ordered HgS0.25Se0.75 in Cm was studied in Stillinger-Weber (force field), where its lowest optical-branch frequency at the BZ center (negative for an imaginary mode) equals 47.10 cm-1.
Within DFT-PBE, Ca2NF in P-3m1 is found to have a lowest optical-branch frequency at the BZ center (negative for an imaginary mode) of -56.37 cm-1 and an ε_∞ (isotropic average) of 4.538.
Within MEAM (force field), MnCoNi6 in P4/mmm is found to have a lowest optical-branch frequency at the BZ center (negative for an imaginary mode) of 147.8 cm-1.
ordered GaP0.5As0.5 in P3m1 (using the In2PAs cell parameters) was studied in r2SCAN+D4, where its lowest optical-branch frequency at the BZ center (negative for an imaginary mode) equals 56.18 cm-1.
Within DFT-PBEsol, magnesium germanium nitride (MgGeN2) in P3m1 (at 12 GPa) is found to have a lowest optical-branch frequency at the BZ center (negative for an imaginary mode) of 145.6 cm-1.
Within PET-MAD-S 1.6 (machine-learned potential), Sr2TlAsI2 in P-6m2 ((0001) biaxial strain, ε_∥ = +2.25%, ε_⊥ = 0) is found to have a lowest optical-branch frequency at the BZ center (negative for an imaginary mode) of 30.35 cm-1.
Within DFT-PBE, LaTiBiO6 in P312 is found to have a lowest optical-branch frequency at the BZ center (negative for an imaginary mode) of 66.10 cm-1, an ε_∞ (isotropic average) of 5.604 and a directionally averaged long-wavelength refractive index of 2.367.
Within DFT-PBEsol, t-tellurium ((0001) in-plane biaxial strain of -1%) is found to have a lowest optical-branch frequency at the BZ center (negative for an imaginary mode) of 81.42 cm-1.